DFT results

crystal  space group  system  functional  result
V3Ag  Pm-3n  -  DFT-HSE06  N(E) within ~0.2 eV of EF 0.589 states/eV per atom; spin polarisation in the vicinity of the Fermi level 30.90 %; largest atomic spin magnetic moment 0.701 Bohr magnetons
Mg3AgCu2  P4/mmm  -  DFT-PBEsol  N(E) within ~0.2 eV of EF 0.302 states/eV per atom; G_VRH 31.34 GPa; Hill Young's modulus EH 82.56 GPa; single-crystal elastic constant C11 88.53 GPa; single-crystal elastic constant C12 72.75 GPa; single-crystal elastic constant C13 65.58 GPa
Zr₅Ru₃  P4/mmm  -2.25% uniaxial strain along [110]  DFT-HSE06  N(E) within ~0.2 eV of EF 0.518 states/eV per atom; strain energy 5.286 meV/atom; axial stress under uniaxial loading (tensile positive) -4.161 GPa
Mg₃Hf₂Ru  P4/mmm  -  optB88-vdW  N(E) within ~0.2 eV of EF 0.886 states/eV per atom
Pt3Pd  I4/mmm  +3% biaxial strain in the (001) plane  DFT-PBEsol  N(E) within ~0.2 eV of EF 1.713 states/eV per atom; average Fermi velocity 2.979 10⁵ m/s; half-trace of the in-plane stress tensor (compression negative) 4.849 GPa
PdAu₅  Cmmm  -  DFT-HSE06  N(E) within ~0.2 eV of EF 0.234 states/eV per atom
rutile VO₂  -  at 2.5 GPa  r2SCAN+SOC  N(E) within ~0.2 eV of EF 0.447 states/eV per atom; largest atomic spin magnetic moment 1.112 Bohr magnetons; largest magnitude of the atomic orbital moment μL 0.021 Bohr magnetons
PtSi  Pm3̄m  -  DFT (LDA)  N(E) within ~0.2 eV of EF 0.322 states/eV per atom; average Fermi velocity 10.34 10⁵ m/s